Calculated properties

At the rigid-ion Morse (force field) level, MgNd2TiO6 [P21/c] shows a Hill shear modulus of 73.02 GPa, a Hill-averaged Young's modulus of 186.6 GPa, a ν (Hill average) of 0.277, a longitudinal acoustic velocity (polycrystalline average) of 6.203 km s⁻¹, an isotropic aggregate V_S of 3.443 km s⁻¹ and a Θ_D (elastic) of 494.5 K.

According to r2SCAN meta-GGA, MgYRh [Pnma] has an electronic density of states near the Fermi level (within about 0.4 eV) of 0.491 states/eV per atom.

According to SevenNet-0 (machine-learned potential), the Hg_In defect (site 3 of 3) in In5Ga2Sb7 [F222] (1/15 substitution) has a substitutional energy of 0.16 eV.

According to r2SCAN+rVV10, a neutral W vacancy (site 1 of 2) in TaNbW2S8 [P3m1] (36-atom cell) has an average displacement of first-nearest-neighbor atoms away from the defect site of 0.049 Å and a greatest distance moved by any host atom of 0.324 Å.

According to HSE06 hybrid DFT, Ni substituting for Bi in Ba2BiTaO6 [R-3] (1 in 4) has a total spin moment per cell of 3 μ_B and a largest local magnetic moment (spin contribution) of 1.822 μ_B.

According to r2SCAN meta-GGA, SrSn2 [P-3m1] has a lattice parameter a of 4.582 Å and a lattice parameter c of 5.461 Å.

According to r2SCAN meta-GGA, the V_Si (q = 0) defect in Sc4Si3 [I-43d] (periodic cell with 28 atoms) has an electronic density of states near the Fermi level (within about 0.4 eV) of 0.668 states/eV per atom.

At the DFT (PBEsol) level, the Ge_Si defect in CaAlSi [I4_1md] (1/10 substitution) shows an electronic density of states near the Fermi level (within about 0.4 eV) of 0.373 states/eV per atom.

At the HSE06 hybrid DFT level, ScInSe2 [R-3m] shows a theoretical direct band gap of 1.614 eV.

At the SevenNet-l3i5 (machine-learned potential) level, Zn4Se3Te [I-42m] shows a compression modulus of 53 GPa.

According to HSE06 hybrid DFT, NbPtB [Cmcm] has an electronic density of states near the Fermi level (within about 0.4 eV) of 0.294 states/eV per atom.

According to HLE16, RuAsTe(001) [P2_1/c] (11.7 Å thick layer) (remark: doubtful) has a workfunction of 5.65 eV.

According to DFT (PBEsol), Mn2FePdNi2 [P4mm] (remark: without LO-TO splitting) has a top zone-centre optical mode of 273 cm⁻¹.

At the HSE06 hybrid DFT level, Cs2CdNiF6 [Fm-3m] (remark: not the ground state) shows a ν (Hill average) of 0.290, a longitudinal acoustic velocity (polycrystalline average) of 4.443 km s⁻¹, an isotropic aggregate V_S of 2.415 km s⁻¹ and a Θ_D (elastic) of 315.6 K.

At the r2SCAN meta-GGA level, Ti5TaN6(010) [C2/m] (13.5 Å thick layer) shows a workfunction of 3.06 eV.

At the vdW-DF-cx level, CaNbBi2O8(010) [Cmmm] (10.7 Å thick layer) shows an electronic density of states near the Fermi level (within about 0.2 eV) of 0.166 states/eV per atom.

According to PET-MAD-S 1.6+D3(BJ) (machine-learned potential), SbAs3Se8 [Cm] has a max. Γ phonon freq. (computed cell) of 279.1 cm⁻¹ and an AsSe2–SbSe2 mixing energy (C2/m endmembers as reference) of 5.147 meV atom⁻¹.

At the r2SCAN meta-GGA level, CoPd6Sb [P4/mmm] shows a lattice parameter a of 3.952 Å, a lattice parameter c of 7.796 Å, a crystal density of 11.17 g/cm^3, a mean NN distance of 2.732 Å and a mean interatomic distance between palladium and its 12 nearest neighbouring atoms of 2.782 Å.

At the DFT (PBEsol) level, Al3GaP4S12Se4 [P1] shows a hole conductivity effective mass (directional harmonic mean) of 0.780 m_0 and an AlPS3Se–GaPS3Se mixing energy (P1 endmembers as reference) of -0.015 meV atom⁻¹.

At the r2SCAN+SOC level, the Au_Rh defect in V4Rh4Co [I4/mmm] (1/12 substitution) (remark: doubtful: it includes the strain energy of another functional's geometry) shows a substitutional energy of 1.05 eV.

According to optPBE-vdW, Zr6NbMoC8 [C2/m] has an electronic density of states near the Fermi level (within about 0.4 eV) of 0.263 states/eV per atom.

According to DFT (PBEsol), CoNi4Cu [P4/mmm] has a lattice parameter a of 2.452 Å, a lattice parameter c of 10.49 Å, a crystal density of 9.407 g/cm^3, a mean NN distance of 2.447 Å and a minimum atomic pair distance r_min of 2.445 Å.

According to HSE06 hybrid DFT, the V_Pb (q = 0) defect (next to 2 S and 4 Se) in Pb7S3Se4 [C2/m] (28-atom simulation cell, with respect to the elemental phases) (remark: doubtful: it includes the strain energy of another functional's geometry) has an energy of formation of 2.66 eV.

At the HSE06 hybrid DFT level, a sheet of Ca2MnBr6 shows a theoretical widest band gap in the vicinity of the Fermi level of 4.797 eV, a theoretical energy gap between occupied and unoccupied states of 4.797 eV and a largest local magnetic moment (spin contribution) of 4.584 μ_B.

According to r2SCAN meta-GGA, the Hg_Al defect (site 1 of 4) in aluminium [P31m] (1/54 substitution) has an electronic density of states near the Fermi level (within about 0.4 eV) of 0.430 states/eV per atom.

At the r2SCAN+rVV10 level, Y2NiGe(010) [P2_1/m] (6.1 Å thick layer) shows a surface energy per unit area of 1.57 J m⁻².

At the HSE06 hybrid DFT level, distrontium stannate [Cmce] shows a lattice parameter a of 5.715 Å, a b-axis length of 12.47 Å and a lattice parameter c of 5.816 Å.

According to r2SCAN+rVV10, the Pt_Co (q = 0) defect in ZrCoPt2 [I4/mmm] (36-atom simulation cell, with respect to the elemental phases) (remark: doubtful: it includes the strain energy of another functional's geometry) has an energy of formation of -1.01 eV.

At the DFT-LDA level, AgCuO2(001) [P2_1/c] (12.0 Å thick layer) (remark: doubtful: it includes the strain energy of another functional's geometry) shows a surface energy per unit area of 0.95 J m⁻².

At the rVV10 level, the V_S (q = 0) defect (site 2 of 2) in ZrSSe [Pmn2_1] (24-atom simulation cell, with respect to the elemental phases) shows an energy of formation of 3.85 eV.

At the PET-OMat-S (machine-learned potential) level, Cd2HgSeTe2(010) [Cmc2_1] (7.8 Å thick layer) shows a surface energy per unit area of 0.14 J m⁻².

At the r2SCAN meta-GGA level, the Br_Se defect (site 1 of 2) in LaIr4Se8 [R-3m] (1/16 substitution) shows a lattice parameter a of 7.590 Å, a lattice parameter c of 18.64 Å, a doped-site bond distance d_avg, averaged over the 3 nearest neighbours of 2.661 Å and a per-atom volume change ΔV/V_0 of 0.482 %.